{"formula": "B2 MgLu", "xc": "PBEsol", "electronic density of states near the Fermi level (within about 0.2 eV) [states/eV per atom]": 1.122, "average vF [10⁵ m/s]": 3.800}
{"formula": "Ti2CS2", "sg": "I4/mmm, #139", "xc": "PBE", "remark": "doubtful", "electronic density of states near the Fermi level (within about 0.2 eV) [states/eV per atom]": 0.250}
{"formula": "CoPdSi2", "sg": "P21, #4", "xc": "LDA", "electronic density of states near the Fermi level (within about 0.2 eV) [states/eV per atom]": 0.411}
{"formula": "Sr2ZrRuO6", "sg": "P4/mmm, #123", "xc": "LDA", "electronic density of states near the Fermi level (within about 0.2 eV) [states/eV per atom]": 0.431, "maximum local spin moment [Bohr magnetons]": 0.000}
{"formula": "CoP (cobalt monophosphide)", "sg": "Pnma, #62", "xc": "LDA", "electronic density of states near the Fermi level (within about 0.2 eV) [states/eV per atom]": 0.498}
{"formula": "ReSSe", "sg": "P-6m2, #187", "xc": "r²SCAN+rVV10", "electronic density of states near the Fermi level (within about 0.2 eV) [states/eV per atom]": 0.957}
{"formula": "ZnAl", "sg": "R-3m", "case": "+2% biaxial strain in the (0001) plane", "xc": "LDA", "electronic density of states near the Fermi level (within about 0.2 eV) [states/eV per atom]": 0.295, "average vF [10⁵ m/s]": 14.40}
{"formula": "Fe2PtNi", "sg": "P3m1, #156", "case": "fixed Ru2PtNi cell", "xc": "LDA", "electronic density of states near the Fermi level (within about 0.2 eV) [states/eV per atom]": 1.192, "average vF [10⁵ m/s]": 2.518, "spin polarization near EF [%]": -66.52, "maximum local spin moment [Bohr magnetons]": 2.702}
{"formula": "TaMoS2Te2", "sg": "P3m1, #156", "case": "at 1 GPa", "xc": "rev-vdW-DF2", "electronic density of states near the Fermi level (within about 0.2 eV) [states/eV per atom]": 0.601}
{"formula": "Bi (bismuth)", "sg": "P63/mmc, #194", "xc": "PBE", "electronic density of states near the Fermi level (within about 0.2 eV) [states/eV per atom]": 0.641, "average vF [10⁵ m/s]": 11.11, "relative total energy (R-3m phase taken as zero) [meV atom⁻¹]": 140.6}
{"formula": "VTaNbC3", "sg": "P3m1, #156", "xc": "PBE", "electronic density of states near the Fermi level (within about 0.2 eV) [states/eV per atom]": 0.431}
{"formula": "fcc cesium", "xc": "PBE", "electronic density of states near the Fermi level (within about 0.2 eV) [states/eV per atom]": 1.232, "average vF [10⁵ m/s]": 5.618, "energy relative to the body-centred cubic (bcc) structure [meV atom⁻¹]": -1.56}